DFT results

Ba4Ca4Zn3Cd (Cm) by PET-OMAD-S (machine-learned potential) -> cell volume per atom 37.0 Å3/atom
monoclinic InGa2Te2Se (Cm), atomically thin sheet, 1L by optB88-vdW -> ionization potential (IP) 5.12 eV
orthorhombic CaO3 (100) (Aea2), 11.3 Å thick layer by HSE06 hybrid DFT -> calculated energy gap 4.57 eV
hexagonal Ca3IrAl3Si2 (P-62m) by HSE06 hybrid DFT -> calculated energy gap 0.00 eV
RbPdF6 (R-3m), (11-20) surface, 7.7 Å film by DFT (PBEsol) -> density of states within about 0.2 eV of the Fermi energy 1.600 states/eV per atom
rhombohedral Hf3N4 (hafnium(IV) nitride) (R-3m), (10-11) face, 14.6 Å thick layer by r2SCAN meta-GGA -> surface energy γ 1.03 J m-2
Fe4Co3 (R-3m) by MEAM (force field) -> min. optical phonon freq. at Γ (imag. as negative) 148.3 1/cm
rhombohedral SbP (antimony phosphide) (R3m), atomically thin sheet, 1L by TPSS (remark: doubtful) -> CBM depth below vacuum 3.46 eV
tetragonal In2Al5Sb7 (I-4m2) by HSE06 hybrid DFT -> calculated width of the largest electronic gap close to EF 1.553 eV, calculated energy gap between occupied and unoccupied states 1.553 eV
CaScAu4Al2 (R-3m), neutral Au vacancy (10-fold site), 32-atom cell, from the pure elements by DFT (PBEsol) -> formation energy 0.88 eV
Cr2ZrS4, (001) film, about 11 Å thick (on the ordered crystal's own axes) by DFT-LDA -> net magnetic moment μ 0.79 μB/atom
tetragonal Co4PtNi4 (110) (I4/mmm), 5.3 Å thick layer by PBEsol+DMFT -> calculated energy gap 0.00 eV
cubic zirconium trialuminide, Hf_Zr, site fraction 1/8 by SCAN (remark: doubtful: it includes the strain energy of another functional's geometry) -> substitution energy 0.41 eV
orthorhombic Y2Al (Pnma) by WC -> calculated energy gap 0.00 eV
tetragonal MgZrPd2 (110) (P4/mmm), 6.8 Å thick layer by DFT (PBEsol) -> density of states within about 0.2 eV of the Fermi energy 0.481 states/eV per atom
ZrS3 (P21/m), Mn substituting for S (site 1 of 3), 1 in 24 by PET-OMat-S (machine-learned potential) (remark: doubtful: it includes the strain energy of another functional's geometry) -> substitution energy 1.12 eV
Ga8NAs7 (R3) by HSEsol -> calculated energy gap between occupied and unoccupied states 0.000 eV
hexagonal ScAgSn (11-20) (P-6m2), 11.7 Å thick layer by HSE06 hybrid DFT -> calculated energy gap 0.00 eV
Pd8Au3 (C2/m) by r2SCAN meta-GGA -> density of states within about 0.4 eV of the Fermi energy 1.368 states/eV per atom
Sc2Hf3Zr3N8 (Fmmm) by PET-OMat-S (machine-learned potential) -> ΔHf -1.89 eV per atom
monoclinic Zr2V2C3N (C2/m) by HSE06 hybrid DFT -> cell volume per atom 10.5 Å3/atom
orthorhombic Ca5Zn2Al (Fmmm), Sn_Zn, site fraction 1/8 by r2SCAN meta-GGA -> density of states within about 0.4 eV of the Fermi energy 0.759 states/eV per atom
ScTiCo2 (P4/mmm) by PET-OMat-S (machine-learned potential) -> min. optical phonon freq. at Γ (imag. as negative) 140.6 1/cm
hexagonal Sr2Pd6CuAg3 (P-6m2) by MACE-MPA-0 (machine-learned potential) -> cell volume per atom 19.8 Å3/atom